First-principles data

We ran DFT (r2SCAN) on Ba6La2In4O15 in Cc and found that its electronic contribution to the dielectric constant from r2SCAN is 4.08.

We ran r2SCAN+rVV10 on KLuO2(0001) in R-3m and found that its surface energy is 0.98 J/m^2.

We ran r2SCAN+rVV10 on AgMg2AlS4 in I-42m and found that its cell volume per atom is 21.7 Å³ per atom.

We ran vdW-DF-cx on lead diselenide in P63mc and found that its calculated E_gap is 0.00 eV.

We ran r2SCAN+rVV10 on BeGeSb2(211) in I-42d and found that its surface energy is 0.87 J/m^2.

We ran DFT (r2SCAN) on GdB2O4F in P21/c and found that its formation enthalpy is -3.13 eV/atom.

When LaCu3Cr4O12 in Im-3 is calculated with r2SCAN+U, the cell volume per atom is 9.8 Å³ per atom.

When a native O interstitial (O(i)) in tungsten trioxide in P21/c is calculated with the study of a defect in HSE06 (with r2SCAN's lattice and size correction), the donor level below the CBM (HSE06) is 1.54 eV, the defect acceptor ionization energy EA − EV calculated with HSE06 is 2.58 eV and the distance of the deepest charge transition level from the closer band edge, calculated with HSE06 is 1.53 eV.

We ran DFT (r2SCAN) on Hf5Te(100) in C2/m and found that its surface energy is 1.40 J/m^2.

When Fe4In in I4/m is calculated with DFT (r2SCAN), the total magnetic moment per atom is 2.12 μB per atom.

We ran DFT (r2SCAN) on YSbSe3 in P21/m and found that its cell volume per atom is 29.5 Å³ per atom.

We ran DFT-PBEsol on Hf2SnN MAX phase(10-11) and found that its surface energy is 1.51 J/m^2.

We ran the study of doping limits (r2SCAN+rVV10, against HSE06's band edges) on AgIn3P2Te2 in P-4m2 and found that its n-type doping limit (E_CBM − EF) is 0.15 eV.

We ran DD-RSH-CAM with spin-orbit coupling on Bi2Si3O9 in P63/m and found that its calculated DD-RSH-CAM minimum direct gap minus fundamental gap is 0.00 eV.

We ran DFT (r2SCAN) on a neutral Pb vacancy in cubic PbTiO3 in Pm-3m (Pb-rich) and found that its E_form is 4.10 eV.

When a neutral O monovacancy (VO) in Ba2LaBiO6 in C2/m (O-rich) is calculated with DFT (r2SCAN), the E_form is 2.93 eV.